Computed values

r2SCAN predicts that ullmannite NiSbS(110) (outermost layer S, subsurface Ni) has an out-of-plane displacement of outer sulfur atoms (positive away from the slab centre) of -0.29 Å.

r2SCAN gives Ta₃SiC₂(0001) in P6₃/mmc (outermost layer half a layer of Si, subsurface Ta) an out-of-plane displacement of outer silicon atoms (positive away from the slab centre) of -0.04 Å.

r2SCAN+U predicts that the (130) surface of CaV2O4 in C2221 (ending in CaO over 2 O) has an out-of-plane displacement of outer oxygen atoms (positive away from the slab centre) of 0.15 Å and an out-of-plane displacement of outer calcium atoms (positive away from the slab centre) of -0.04 Å.

r2SCAN+U+rVV10 predicts that the (100) facet of MoO(HSO₄)(SO₄) in P2₁/c (outermost layer O, subsurface O and S) has an out-of-plane displacement of outer oxygen atoms (positive away from the slab centre) of 0.01 Å.

r2SCAN gives the (111) facet of cubic diamond (C) (outermost layer C, subsurface C) an out-of-plane displacement of outer carbon atoms (positive away from the slab centre) of -0.11 Å.

r2SCAN predicts that SrZr₄(PO₄)₆(0001) in R-3 (outermost layer Zr, subsurface 3 O) has an out-of-plane displacement of outer zirconium atoms (positive away from the slab centre) of -1.64 Å.

r2SCAN predicts that Y₄N₂Te₂Se(001) in C2/m (outermost layer Te, subsurface Y) has an out-of-plane displacement of outer tellurium atoms (positive away from the slab centre) of -0.17 Å.

r2SCAN predicts that Zn₃BeO₄(010) in Pmn2₁ (outermost layer Zn₂O₂, subsurface BeO) has an out-of-plane displacement of outer oxygen atoms (positive away from the slab centre) of -0.02 Å and an out-of-plane displacement of outer zinc atoms (positive away from the slab centre) of -0.30 Å.

r2SCAN predicts that CsBeAsO₄(100) in Pna2₁ (outermost layer half a layer of Cs₂O₂, subsurface BeAs, 2 O, O, O, 2 O, BeAs and Cs₂O₂) has an out-of-plane displacement of outer oxygen atoms (positive away from the slab centre) of -0.08 Å and an out-of-plane displacement of outer cesium atoms (positive away from the slab centre) of -0.10 Å.

r2SCAN+rVV10 gives Mg₂AuAlSe₄(001) in I-42m (outermost layer half a layer of Mg, subsurface 2 Se) an out-of-plane displacement of outer magnesium atoms (positive away from the slab centre) of -2.20 Å.

r2SCAN gives LaAuAl(001) in Pnma (outermost layer La, subsurface AuAl) an out-of-plane displacement of outer lanthanum atoms (positive away from the slab centre) of -0.34 Å.

r2SCAN gives RuP₂O₇(011) in P-1 (outermost layer half a layer of O, subsurface P, half a layer of O and 2 O) an out-of-plane displacement of outer oxygen atoms (positive away from the slab centre) of -0.51 Å.

r2SCAN gives the (001) surface of Y2RuZn4 in P4/nmm (ending in half a plane of Y over Y) an out-of-plane displacement of outer yttrium atoms (positive away from the slab centre) of -0.04 Å.

r2SCAN+rVV10 gives rutile-type CaCl₂(110) (outermost layer Cl, subsurface Ca₂Cl₂) an out-of-plane displacement of outer chlorine atoms (positive away from the slab centre) of 0.02 Å.

r2SCAN predicts that the (100) surface of Al2(B3O7)(OH) in Pnma (ending in H (out of O3H) over O, 2 Al, 2 O, 3 O (out of O3H) and 2 O) has an out-of-plane displacement of outer hydrogen atoms (positive away from the slab centre) of -0.34 Å.

r2SCAN gives the (10-10) surface of dhcp La in P63/mmc (ending in La over 2 La) an out-of-plane displacement of outer lanthanum atoms (positive away from the slab centre) of -0.18 Å.

r2SCAN predicts that Pd₅S₂(100) in C2/c (outermost layer half a layer of Pd, subsurface Pd and S) has an out-of-plane displacement of outer palladium atoms (positive away from the slab centre) of -0.75 Å.

r2SCAN predicts that Chevrel-phase SrMo₆S₈(10-11) (outermost layer half a layer of Sr, subsurface S) has an out-of-plane displacement of outer strontium atoms (positive away from the slab centre) of -0.58 Å.

r2SCAN gives NiCN₂(10-10) in P6₃/mmc (outermost layer CN₂, subsurface 2 Ni) an out-of-plane displacement of outer carbon atoms (positive away from the slab centre) of -0.06 Å and an out-of-plane displacement of outer nitrogen atoms (positive away from the slab centre) of -0.09 Å.

r2SCAN gives the (010) surface of Al2GeO5 in Cmcm (ending in 2 O over 2 Al) an out-of-plane displacement of outer oxygen atoms (positive away from the slab centre) of 0.09 Å.

r2SCAN predicts that scheelite-type KTcO₄(101) (outermost layer O, subsurface O, Tc and O) has an out-of-plane displacement of outer oxygen atoms (positive away from the slab centre) of -0.10 Å.

r2SCAN predicts that palmierite-type Ba₃Nb₂O₈(0001) (outermost layer Ba, subsurface 3 O) has an out-of-plane displacement of outer barium atoms (positive away from the slab centre) of -0.18 Å.

r2SCAN predicts that ZrAl₈C₇(10-14) in R-3m (outermost layer half a layer of Al, subsurface C) has an out-of-plane displacement of outer aluminum atoms (positive away from the slab centre) of -0.24 Å.

r2SCAN+rVV10 gives MnSn₅Se₆(131) in C2/m (outermost layer Se, subsurface MnSn₅Se₄) an out-of-plane displacement of outer selenium atoms (positive away from the slab centre) of -0.23 Å.